DFT results

Task: estimate the PET-OMat-S (machine-learned potential) result for YZnSiN3 (Cc).
Answer: E_form -1.08 eV atom⁻¹